First-principles data

In the lab, NbN (phase not stated) shows a work function of 3.92 eV. Within GGA-PBEsol, the (11-20) facet of WC-type NbN (8.8 Å thick) is found to have a work function φ of 4.2 eV. The (100) facet of ordered NbAs0.5P0.5 (#44) (5.1 Å thick) was studied in WC, where its work function φ equals 4.3 eV. The (001) surface of Ti3CN2 (Immm) (13.5 Å film) was studied in GGA-PBEsol, where its work function φ equals 3.0 eV. When WN (phase not stated) is measured, the work function is 5 eV (capacitor top electrode material). The (11-20) surface of delta-WN (P-6m2) (8.6 Å film) was studied in SCAN, where its work function φ equals 4.6 eV. Within GGA-PBE, the (11-20) facet of Zr2CN (#166) (4.9 Å thick) is found to have a work function φ of 3.3 eV. Within GGA-PBEsol, the (010) surface of NiCu3 (C2/m) (5.0 Å film) is found to have a work function φ of 4.5 eV. The (010) facet of Ta5NbC3N3 (#38) (13.6 Å thick) was studied in r²SCAN, where its work function φ equals 4.5 eV. Within GGA-PBE, the (010) facet of marcasite-type NiSb2 (9.5 Å thick) is found to have a work function φ of 4.5 eV. Within PBE+D3(BJ), a sheet of 1T-PtSSe (5-layer slab) (remark: doubtful) is found to have a work function φ of 5.6 eV. Within WC, the (001) facet of cubic SrSi2 (4.9 Å thick) is found to have a work function φ of 3.1 eV. The (10-10) facet of AlCu (#166) (4.8 Å thick) was studied in GGA-PBEsol, where its work function φ equals 4.5 eV. The (11-20) facet of VSiC2 (#160) (4.6 Å thick) was studied in GGA-PBEsol, where its work function φ equals 4.8 eV. The (100) facet of Ge2SiC (#31) (4.6 Å thick) was studied in r²SCAN+SOC, where its work function φ equals 4.9 eV. Within LDA, the (001) surface of MnAu2 (I4/mmm) (4.3 Å film) is found to have a work function φ of 4.8 eV. Within GGA-PBEsol, the (100) facet of WTiO4 (#119) (7.7 Å thick) is found to have a work function φ of 3.8 eV. Within GGA-PBE, the (100) surface of PtPdSi2 (Pmn21) (7.1 Å film) is found to have a work function φ of 4.8 eV. Within revPBE, an aluminum-on-tin substitution (site 1 of 2) in a sheet of CdSn3O4 (x_Al = 16.7%) (remark: doubtful) is found to have a work function φ of 4.2 eV. Within GGA-PBE, the (110) facet of TiTaRu2 (#225) (8.8 Å thick) is found to have a work function φ of 4.5 eV. Within GGA-PBE, the (001) surface of orthorhombic TiNiSi (Pnma) (10.5 Å film) is found to have a work function φ of 3.9 eV. Within PBEsol+D3(BJ), Ge substituting for Ga in a sheet of GaSe (1 in 18) is found to have a work function φ of 4.2 eV. Experiment gives Y (P63/mmc) a work function of 3.07 eV (thermionic). Within GGA-PBE, the (11-20) surface of hcp Y (P63/mmc) (9.0 Å film) is found to have a work function φ of 3.0 eV. Within GGA-PBE, the (111) facet of PdCd3 (#221) (9.6 Å thick) (remark: doubtful: the k-mesh, or the interpolation on it, may be too coarse) is found to have a work function φ of 4.4 eV. Within GGA-PBEsol, the (001) facet of Zr2N (#136) (4.9 Å thick) is found to have a work function φ of 3.4 eV. Within GGA-PBEsol, the (110) facet of Fe2CoNi2 (#139) (5.2 Å thick) is found to have a work function φ of 4.9 eV. The (100) facet of ordered TaAs0.5P0.5 (#44) (6.7 Å thick) was studied in GGA-PBE, where its work function φ equals 4.9 eV. Within optB88-vdW, the (10-10) facet of Ta2ZrN3 (#189) (9.2 Å thick) is found to have a work function φ of 5.2 eV. The (010) facet of PtNiGe2 (#31) (5.6 Å thick) was studied in r²SCAN, where its work function φ equals 4.7 eV. Within GGA-PBE, the (010) facet of LiSr2Ge3 (#58) (11.7 Å thick) is found to have a work function φ of 2.0 eV. The (100) surface of RhO2 (P42/mnm) (11.2 Å film) was studied in LDA, where its work function φ equals 6.7 eV. The (11-20) surface of CoNiGeSi3 (R3m) (7.7 Å film) was studied in r²SCAN+SOC, where its work function φ equals 5.0 eV. A sheet of SnCuO2 was studied in GGA-PBE, where its work function φ equals 5.2 eV. The (111) facet of Fe3Ge (#221) (6.3 Å thick) was studied in LDA, where its work function φ equals 4.6 eV.